First-principles data

r2SCAN gives As1 Cu1 Ga2 Se2(001) in #119 a γ_surf of 0.35 J m-2.

r2SCAN predicts that C7 Ru1 Si4 V20 in #8 (treated as non-magnetic) has a theoretical E_gap of 0.00 eV.

r2SCAN+rVV10 predicts that Bi1 Sb3 Se6 in #11 has an elastic shear modulus of 15 GPa and a tensile modulus of 37 GPa.

r2SCANh predicts that In2 O7 V2 in #12 has an atomic volume of 13.2 Å³/atom.

r2SCAN gives Ir3 Ru4 in #166 an atomic volume of 13.8 Å³/atom.

the Bethe-Salpeter equation (on r2SCAN's bands, from HSE06's gap) predicts that Ba1 O9 Te1 W2 in #62 (gap: HSE06) has an optical gap (first bright exciton, based on the HSE06 fundamental gap) of 3.78 eV.

r2SCAN predicts that Ra8ZrTi7O24 in I4mm has an atomic volume of 14.0 Å³/atom.

r2SCAN predicts that Mo1 W1(010) in #65 has a work function of 4.70 eV.

r2SCAN predicts that Co13 In5 Sc36(010) in #12 (remark: on (010), next to Sc) has a CH₄ dissociation barrier relative to the adsorbed molecule at the r2SCAN level of 0.57 eV, a r²SCAN barrier height Eb for dissociative chemisorption of gaseous CH₄ of 0.409 eV and a r2SCAN TS energy for CH₄ dissociation relative to the gas-phase molecule and clean surface of 0.41 eV.

HSE06+D3 predicts that Ge1 Se2 Sr1 in #14 has a theoretical Eg^dir of 2.18 eV, a theoretical band gap with SOC of 2.17 eV, a crystal density of 5.10 g/cm³ and a decomposition energy (negative if stable) of 50 meV per atom.

r2SCAN predicts that ScGeO3 in P-31m has a theoretical E_gap of 3.28 eV.

r2SCAN+rVV10 predicts that the (100) surface of Al4CO4 in Cmc21 has a semilocal ionization energy of 6.75 eV and a χ (semilocal DFT) of 2.49 eV.